ωB97M-V//ωB97X-D3(BJ) run on gaseous Mo(NtBu)Me2, name: (tert-butylimido)dimethylmolybdenum finished: ΔE_relax (cation, neutral geometry → cation geometry) = -1.35 eV
ωB97M-V//ωB97X-D3(BJ) run on gaseous ScI, name: scandium monoiodide (remark: a ground state's spin is unsure) finished: ΔE_relax (cation, neutral geometry → cation geometry) = -0.02 eV, energy change of the anion on relaxation from the neutral geometry = -0.11 eV
ωB97M-V//ωB97X-D3(BJ) run on gaseous SiF3(OiPr), name: trifluoro(isopropoxy)silane finished: ΔE_relax (cation, neutral geometry → cation geometry) = -0.93 eV
ωB97M-V//ωB97X-D3(BJ) run on gaseous GaMeCl2, name: dichloro(methyl)gallium finished: ΔE_relax (cation, neutral geometry → cation geometry) = -0.74 eV
ωB97M-V//ωB97X-D3(BJ) run on gaseous CH2=NH, name: methanimine finished: ΔE_relax (cation, neutral geometry → cation geometry) = -0.75 eV
ωB97M-V//ωB97X-D3(BJ) run on gaseous GeCl2(OEt), name: dichloro(ethoxo)germanium finished: ΔE_relax (cation, neutral geometry → cation geometry) = -1.17 eV, energy change of the anion on relaxation from the neutral geometry = -1.11 eV
ωB97M-V//ωB97X-D3(BJ) run on gaseous MoO2(OMe)2, name: dimethoxodioxomolybdenum finished: ΔE_relax (cation, neutral geometry → cation geometry) = -0.71 eV, energy change of the anion on relaxation from the neutral geometry = -1.27 eV
ωB97M-V//ωB97X-D3(BJ) run on gaseous HfCl4(C2H4), name: tetrachloro(ethylene)hafnium (remark: DFT may falsely share the charge between the ion's pieces) finished: energy change on geometry relaxation after vertical ionization of the neutral (cation breaks into loosely associated fragments) = -1.03 eV
ωB97M-V//ωB97X-D3(BJ) run on gaseous Ni(dmap)2, name: bis(1-dimethylamino-2-propoxo)nickel finished: ΔE_relax (cation, neutral geometry → cation geometry) = -0.34 eV
ωB97M-V//ωB97X-D3(BJ) run on gaseous RuCl, name: ruthenium monochloride finished: ΔE_relax (cation, neutral geometry → cation geometry) = -0.11 eV
ωB97M-V//ωB97X-D3(BJ) run on gaseous CH2=C=CH2, name: allene finished: ΔE_relax (cation, neutral geometry → cation geometry) = -0.57 eV
ωB97M-V//ωB97X-D3(BJ) run on gaseous SiMe3(OAc), name: (acetato)trimethylsilane finished: ΔE_relax (cation, neutral geometry → cation geometry) = -1.15 eV
ωB97M-V//ωB97X-D3(BJ) run on gaseous RuCp2, name: bis(cyclopentadienyl)ruthenium finished: ΔE_relax (cation, neutral geometry → cation geometry) = -0.20 eV
ωB97M-V//ωB97X-D3(BJ) run on gaseous GeEtCl, name: chloro(ethyl)germanium finished: ΔE_relax (cation, neutral geometry → cation geometry) = -0.37 eV, energy change of the anion on relaxation from the neutral geometry = -0.21 eV
ωB97M-V//ωB97X-D3(BJ) run on gaseous Sn(OtBu)3, name: tris(tert-butoxo)tin finished: ΔE_relax (cation, neutral geometry → cation geometry) = -1.06 eV, energy change of the anion on relaxation from the neutral geometry = -0.79 eV
ωB97M-V//ωB97X-D3(BJ) run on gaseous PMe2(OSiMe3), name: dimethyl(trimethylsiloxy)phosphine finished: ΔE_relax (cation, neutral geometry → cation geometry) = -0.90 eV